Calculated properties

Task: estimate the r2SCAN meta-GGA result for LaTc2Si2B [P4/mmm].
Answer: enthalpy of formation -0.68 eV per atom

Q: What does r2SCAN meta-GGA give for Sc8Ge3Te4S [R-3m]?
A: The enthalpy of formation is -1.33 eV per atom.

Task: estimate the r2SCAN meta-GGA result for CuPd₃Pt [P2₁/m].
Answer: enthalpy of formation -0.03 eV per atom

Q: What does r2SCAN+rVV10 give for Cu₂K₂Te₄Th [C2/m]?
A: The enthalpy of formation is -1.00 eV per atom.

Q: What does r2SCAN meta-GGA give for CeO₇P₂ [P2₁2₁2₁]?
A: The enthalpy of formation is -2.79 eV per atom.

Task: estimate the r2SCAN+rVV10 result for Ra3MnN3 [P63/m].
Answer: enthalpy of formation -0.73 eV per atom

Q: What does r2SCAN meta-GGA give for N₃WY [Pm]?
A: The enthalpy of formation is -1.14 eV per atom.

Task: estimate the r2SCAN meta-GGA result for InNOZn [Pmc2₁].
Answer: enthalpy of formation -0.82 eV per atom

Task: estimate the r2SCAN+rVV10 result for C₅H₄INO [P2₁/c].
Answer: enthalpy of formation -0.09 eV per atom

Q: What does r2SCAN+U give for Ba2MgFe2B2P4O18 [P1]?
A: The enthalpy of formation is -2.73 eV per atom.

Task: estimate the r2SCAN meta-GGA result for CdZnS2 [Pmn21].
Answer: enthalpy of formation -0.88 eV per atom

Task: estimate the r2SCAN+rVV10 result for S₂SnSr [Cm].
Answer: enthalpy of formation -1.48 eV per atom

Q: What does r2SCAN meta-GGA give for Ag₂La₈Rh [C2/m]?
A: The enthalpy of formation is -0.24 eV per atom.

Q: What does r2SCAN meta-GGA give for Ba3NpNb2O9 [P-3m1]?
A: The enthalpy of formation is -3.18 eV per atom.

Q: What does r2SCAN meta-GGA give for HfAg9 [C2/m]?
A: The enthalpy of formation is 0.03 eV per atom.

Task: estimate the r2SCAN meta-GGA result for Ge₂LaPd₅Sr [P4/mmm].
Answer: enthalpy of formation -0.72 eV per atom

Q: What does r2SCAN meta-GGA give for Ni₂Rh₅V [Fmm2]?
A: The enthalpy of formation is -0.14 eV per atom.

Q: What does r2SCAN meta-GGA give for CoGa₃Ni₂ [P4/mmm]?
A: The enthalpy of formation is -0.30 eV per atom.

Task: estimate the r2SCAN+rVV10 result for C₈H₁₀N₄OS₂ [P2₁].
Answer: enthalpy of formation -0.06 eV per atom

Q: What does r2SCAN meta-GGA give for BaCo₆Ga₁₂ [R3̄m]?
A: The enthalpy of formation is -0.19 eV per atom.

Task: estimate the r2SCAN meta-GGA result for Ru₅TaTi₄ [P4/mmm].
Answer: enthalpy of formation -0.76 eV per atom

Task: estimate the r2SCAN meta-GGA result for Ir₃Sr [R3̄m].
Answer: enthalpy of formation -0.20 eV per atom

Task: estimate the r2SCAN meta-GGA result for FeIr2Al4 [R-3m].
Answer: enthalpy of formation -0.74 eV per atom

Q: What does r2SCAN meta-GGA give for Y2RuZn6 [P-3m1]?
A: The enthalpy of formation is -0.35 eV per atom.

Q: What does r2SCAN+rVV10 give for C₃₀H₃₂N₂O₈ [P1̄]?
A: The enthalpy of formation is -0.24 eV per atom.

Task: estimate the r2SCAN+rVV10 result for Al₂Br₆I₂Pb [C2/m].
Answer: enthalpy of formation -1.08 eV per atom

Q: What does r2SCAN meta-GGA give for O₆Ra₂RuYb [Fm3̄m]?
A: The enthalpy of formation is -2.58 eV per atom.

Task: estimate the r2SCAN+rVV10 result for C₁₄H₁₆ [P1̄].
Answer: enthalpy of formation 0.05 eV per atom

Q: What does r2SCAN+rVV10 give for Cl₉K₂Ta₃ [C2/m]?
A: The enthalpy of formation is -1.81 eV per atom.

Task: estimate the r2SCAN meta-GGA result for Ti2Pd8As [Immm].
Answer: enthalpy of formation -0.53 eV per atom

Task: estimate the r2SCAN meta-GGA result for Na2Rh2TiO6 [C2/m].
Answer: enthalpy of formation -1.87 eV per atom

Task: estimate the r2SCAN meta-GGA result for Al₃Ir₄Ta [P4/mmm].
Answer: enthalpy of formation -0.98 eV per atom